Calculated properties

According to r2SCAN meta-GGA, Pd diffusion in bulk hcp Ru (remark: this method missed its lab check) has an energy of the substitutional Pd above the most stable state of Pd there of 0.00 eV and an energy of the pair of substitutional Pd and a vacancy on Ru sites above the most stable state of Pd there of 2.60 eV.
According to DFT (PBEsol), Pd diffusion along the Σ3 (111)[1-10] symmetric tilt grain boundary in fcc Cu (remark: the same calculation in r2SCAN missed its lab check) has an energy of the substitutional Pd above the most stable state of Pd there of 0.00 eV and an energy of the pair of substitutional Pd and a vacancy on Cu sites above the most stable state of Pd there of 1.24 eV.